When Li at the Ga position next to the H interstitial (Li_Ga–H_i) in β-gallia (C2/m, no. 12) (charge +1, spin 1, on the Ga site with 4 O at a mean 1.84 Å, about Cs symmetry, nucleus: Ga with 4 O at 1.83 to 1.86 Å, 3.26 Å from the atom with the most spin, mean of 2 alike) is calculated with DD-PBE0 on HSE06 geometries (remark: the isotropic part lacks core polarization), the gallium-69 contact hyperfine constant is -9.47 MHz and the axial hyperfine coupling constant b of ⁶⁹Ga (with A∥ = a + 2b) is 0.28 MHz.
We ran PBEsol on HSE06 geometries on B on Ga's site next to Mn on Ga's site in wurtzite GaN (P63mc) (charge 0, spin 2, about C1 symmetry, nucleus: Ga with 4 N at 1.92 to 1.95 Å, 3.2 Å from the atom with the most spin) (remark: the isotropic part lacks core polarization) and found that its gallium-69 contact hyperfine constant is 16.8 MHz and its axial hyperfine coupling constant b of ⁶⁹Ga (with A∥ = a + 2b) is 1.06 MHz.
When Mg at the Ga position next to Mg at the Ga position (MgGa–MgGa) in gallium monophosphide (charge -1, spin 1/2, about C2v symmetry, nucleus: Ga with 4 P at 2.33 to 2.37 Å, 4.47 Å from the atom with the most spin, mean of 4 alike) is calculated with r²SCAN on HSE06 geometries (remark: probably depends on the cell's size; the isotropic part lacks core polarization; in a test radical the isotropic part was over 25% off the all-electron value), the gallium-69 contact hyperfine constant is -17.1 MHz and the axial hyperfine coupling constant b of ⁶⁹Ga (with A∥ = a + 2b) is -0.69 MHz.